Compound & System & Method & Remark & Isotropic part of the nitrogen-14 hyperfine tensor [MHz] & Nitrogen-14 anisotropic hyperfine parameter (A∥ − a)/2 [MHz] & ¹⁴N nuclear quadrupole coupling constant [MHz] & Spin density integrated over the atom's Voronoi cell [electrons] \\
\hline
AlN (aluminum nitride) & vacancy-Mg pair (V$_{Al}$–Mg$_{Al}$), charge 0, spin 1, about Cs symmetry, nucleus: N with 3 Al at 1.88 to 1.90 Å, 3.56 Å from the atom with the most spin, mean of 2 alike & DD-PBE0 on HSE06 geometries & the ground state is unsure; may be spin-contaminated & 12.6 & 18.8 & 5.82 & 0.846 \\
GaN (gallium nitride) & Sc-Cd pair (Sc$_{Ga}$–Cd$_{Ga}$), charge 0, spin 1/2, about Cs symmetry, nucleus: N with 3 Ga at 1.95 Å and 1 Cd at 2.28 Å, with the most spin & DD-PBE0 on HSE06 geometries & - & 18.3 & 25.5 & 3.41 & 0.524 \\